Compound	Symmetry	System	Method	r2SCAN+U bandgap with 4f electrons treated as valence [eV]
BaYbP₂O₆	P312	U: 5, valence: 2	r²SCAN+U, with Yb²⁺ and U = 5 eV	2.04
SrEu₂Cl₆	P3̄m1	-	r²SCAN+U, with Eu²⁺ and U = 5 eV	3.89
SrEu₄O₅	I4/m	-	r²SCAN+U, with Eu²⁺ and U = 5 eV	0.41
Eu₂PO₃N	P1̄	-	r²SCAN+U, with Eu²⁺ and U = 5 eV	2.32